Simulation summary

Within HISS, Si on the Bi site (Si$_{Bi}$) in hexagonal Bi$_2$Ge$_3$O$_9$ (P6$_3$/m) (1/4 substitution) is found to have a calculated largest spacing between adjacent energy levels near the Fermi level of 3.544 eV, a calculated E$_{LUMO}$ − E$_{HOMO}$ of 3.544 eV, a total magnetization of the cell of 1 μB and a max. atomic spin moment m$_s$ of 0.176 μB.
Within B1WC, orthorhombic InAl$_3$PSb$_3$ (Pmm2) is found to have a calculated largest spacing between adjacent energy levels near the Fermi level of 1.213 eV and a calculated E$_{LUMO}$ − E$_{HOMO}$ of 1.213 eV.